First-principles data

With r2SCAN+rVV10, we obtain for Sc-doped wurtzite Zn0.67Mg0.33O with Sc on 12.5% of cation sites and charge-compensating vacancies on 6.25% of cation sites (zero stress, one Zn23Mg16Sc6O48 special quasirandom structure (SQS), single-domain) (remark: this method missed its lab check; uncertain, as one strain is very soft) a piezoelectric strain constant d31 of -133.8 pm/V and a piezoelectric strain constant d15 of -6.5 pm/V. With LDA, we obtain for polar o-Hf0.75Zr0.25O2 with 12.5% of the cations replaced by Sc and 3.12% of the O sites left vacant as compensation (unstressed, one Hf21Zr7Sc4O62 special quasi-random structure, single-domain, long axis labelled 1, positive 3 along the polarization relative to the fluorite parent phase) (remark: not checked against measurements; the polar phase is strongly distorted) a piezoelectric strain constant d31 of 2.9 pm/V, a piezoelectric strain constant d32 of -3.3 pm/V, a piezoelectric strain constant d15 of 6.7 pm/V and a piezoelectric strain constant d24 of 14.5 pm/V.